r2SCAN molecular dynamics gives the recoil ejection of SiF from the surface of α-quartz SiO₂(0001) + 0.7 HF nm⁻² (added to the bare, siloxane-closed surface) (kick along the outward normal to the group SiF as a whole, which has 3 Si-O bonds to the surface and whose Si lies 1.52 Å below the highest atom, 1.44 nm² cell at 0 K, one trajectory after a recoil of 23.94 eV) a gain in potential energy (at 5.48 fs) of 3.09 eV, a gain in potential energy (at 11.2 fs) of 8.00 eV, a gain in potential energy (at 18.69 fs) of 12.24 eV, a gain in potential energy (at 27.58 fs) of 14.58 eV, a gain in potential energy (at 36.5 fs) of 15.77 eV and a gain in potential energy (at 48.49 fs) of 15.80 eV. r2SCAN molecular dynamics predicts that the recoil ejection of ZnBr from the surface of reconstructed OH-terminated amorphous InGaZnO₄ after substitution of OH by Br at an areal density of 6.9 nm⁻² (kick along the outward normal to the group ZnBr as a whole with ligands that it shared with its neighbours, which has 2 Zn-O, 1 Zn-Br, 1 Br-In and 1 Br-Zn bonds to the surface and whose Zn lies 1.66 Å below the highest atom, 1.16 nm² cell at 0 K, one trajectory after a recoil of 4.775 eV) (remark: may be off, as the trajectory didn't conserve energy well; a learned potential made the glass) has a gain in potential energy (at 584.03 fs) of 3.18 eV and a gain in potential energy (at 638.02 fs) of 3.00 eV. r2SCAN molecular dynamics gives the recoil ejection of N from the surface of clean Cu(111) + 13.7 N/nm² (kick along the outward normal to the N atom, which has 4 N-Cu bonds to the surface and is outermost, 0.66 nm² cell at 0 K, one trajectory after a recoil of 6.271 eV) (remark: may be off, as the trajectory didn't conserve energy well) a gain in potential energy (at 93.74 fs) of 5.60 eV. r2SCAN molecular dynamics gives the recoil ejection of HfCl2 from the surface of initially bare monoclinic HfO2(-111), then modified (O replaced by 2 Cl: 0.8 per nm²) (kick along the outward normal to the group HfCl2 as a whole with ligands that it shared with its neighbours, which has 5 Hf-O and 3 Cl-Hf bonds to the surface and whose Hf lies 1.77 Å below the highest atom, 1.31 nm² cell at 0 K, one trajectory after a recoil of 17.1 eV) (remark: may be off, as the trajectory didn't conserve energy well) a gain in potential energy (at 167.02 fs) of 11.35 eV, a gain in potential energy (at 238.08 fs) of 12.52 eV, a gain in potential energy (at 337.06 fs) of 13.27 eV and a gain in potential energy (at 457.06 fs) of 12.80 eV. r2SCAN molecular dynamics gives one impact of a neutral 50 eV Ar atom on β-Si₃N₄(0001) surface with 6.0 NH₂/nm² and 6.0 NH/nm² (incident along the normal, aimed at a point 0.1 Å from the highest Si atom, on a line that passes 0.52 Å from H 0.9 Å above the top and 0.98 Å from N at the top, slab at 0 K, depths below the host's highest atom, negative above it) (remark: one trajectory, not a mean) a gain in potential energy (at 29.3 fs) of 18.22 eV, a gain in potential energy (at 31.8 fs) of 23.57 eV, a gain in potential energy (at 60 fs) of 29.24 eV, a gain in potential energy (at 93.5 fs) of 25.19 eV, a gain in potential energy (at 124.1 fs) of 22.10 eV and a gain in potential energy (at 155.5 fs) of 20.93 eV. r2SCAN molecular dynamics gives one impact of a neutral 25 eV Ar atom on bare Al(111) (incident along the normal, aimed at a point 0.1 Å from the highest Al atom, on a line that passes 0.10 Å from Al at the top and 1.54 Å from Al 2.5 Å below the top, slab at 0 K, depths below the host's highest atom, negative above it) (remark: one trajectory, not a mean) a gain in potential energy (at 68.5 fs) of 13.31 eV, a gain in potential energy (at 111.9 fs) of 16.51 eV, a gain in potential energy (at 154.7 fs) of 11.01 eV, a gain in potential energy (at 197.6 fs) of 9.63 eV, a gain in potential energy (at 256 fs) of 6.87 eV and a gain in potential energy (at 283.3 fs) of 7.48 eV. r2SCAN molecular dynamics predicts that the recoil ejection of Mo from the surface of initially bare Mo(110), then modified (added H: 21.5 per nm²) (kick along the outward normal to the Mo atom, which has 10 Mo-Mo and 4 Mo-H bonds to the surface and lies 1.17 Å below the highest atom, 0.84 nm² cell at 0 K, one trajectory after a recoil of 10.13 eV) has a gain in potential energy (at 112.48 fs) of 8.46 eV, a gain in potential energy (at 149.63 fs) of 9.04 eV and a gain in potential energy (at 202.14 fs) of 9.11 eV. r2SCAN molecular dynamics predicts that the recoil ejection of H from the surface of H-modified Si(100) (3.4 H atoms/nm² added to the clean p(2×2) buckled-dimer surface) (kick along the outward normal to the H atom, which has 1 H-Si bond to the surface and is outermost, 1.18 nm² cell at 0 K, one trajectory after a recoil of 3.7 eV) has a gain in potential energy (at 2.14 fs) of 1.09 eV, a gain in potential energy (at 4.94 fs) of 2.46 eV, a gain in potential energy (at 9.13 fs) of 3.10 eV and a gain in potential energy (at 15.1 fs) of 3.36 eV. r2SCAN molecular dynamics predicts that the recoil ejection of Ti from the surface of TiN(100) with each replaced N exchanged for 3 F, 1.4 per nm², starting from the bare surface (kick along the outward normal to the Ti atom, which has 4 Ti-N and 1 Ti-F bonds to the surface and lies 2.04 Å below the highest atom, 0.71 nm² cell at 0 K, one trajectory after a recoil of 9.235 eV) has a gain in potential energy (at 8.86 fs) of 1.15 eV, a gain in potential energy (at 18.52 fs) of 2.06 eV, a gain in potential energy (at 27.3 fs) of 3.27 eV, a gain in potential energy (at 39.45 fs) of 4.85 eV, a gain in potential energy (at 54.19 fs) of 5.83 eV and a gain in potential energy (at 68.17 fs) of 6.35 eV. r2SCAN molecular dynamics gives the recoil ejection of NH3 from the surface of AlN(0001) with 3/4 ML NH₂ and 1/4 ML NH₃ on the Al top layer (kick along the outward normal to the group NH3 as a whole, which has 1 N-Al bond to the surface and whose N lies 0.61 Å below the highest atom, 1.00 nm² cell at 0 K, one trajectory after a recoil of 2.618 eV) (remark: may be off, as the trajectory didn't conserve energy well) a gain in potential energy (at 10.3 fs) of 0.80 eV, a gain in potential energy (at 23.8 fs) of 1.63 eV, a gain in potential energy (at 40.3 fs) of 2.03 eV, a gain in potential energy (at 64.3 fs) of 1.94 eV, a gain in potential energy (at 89.8 fs) of 1.91 eV and a gain in potential energy (at 119.8 fs) of 2.26 eV. r2SCAN molecular dynamics gives one impact of a neutral 5 eV H atom on one-layer-thick 2D WS₂ (incident along the normal, on a line that passes 0.49 Å from S at the top and 1.42 Å from W 1.6 Å below the top, slab at 0 K, depths below the host's highest atom, negative above it) (remark: one trajectory, not a mean) a gain in potential energy (at 75.2 fs) of 0.25 eV. r2SCAN molecular dynamics gives the recoil ejection of S from the surface of monolayer of MoS₂ to which 5.7 O per nm² have been added (kick along the outward normal to the S atom, which has 2 S-Mo and 1 S-S bonds to the surface and lies 4.55 Å below the highest atom, 1.40 nm² cell at 0 K, one trajectory after a recoil of 6.802 eV) a gain in potential energy (at 8.56 fs) of 1.15 eV, a gain in potential energy (at 18.58 fs) of 2.89 eV, a gain in potential energy (at 28.56 fs) of 3.86 eV, a gain in potential energy (at 42.61 fs) of 4.48 eV, a gain in potential energy (at 58.8 fs) of 4.72 eV and a gain in potential energy (at 76.29 fs) of 4.63 eV. r2SCAN molecular dynamics gives one impact of a neutral 25 eV Kr atom on monolayer of WSe2 (incident along the normal, aimed at a point 0.1 Å from the highest W atom, on a line that passes 1.84 Å from Se at the top and 1.87 Å from Se at the top, slab at 0 K, depths below the host's highest atom, negative above it) (remark: one trajectory, not a mean) a gain in potential energy (at 78.8 fs) of 15.59 eV, a gain in potential energy (at 114.7 fs) of 17.02 eV, a gain in potential energy (at 141.5 fs) of 16.76 eV, a gain in potential energy (at 164.7 fs) of 12.32 eV, a gain in potential energy (at 186.3 fs) of 7.46 eV and a gain in potential energy (at 228.3 fs) of 10.81 eV.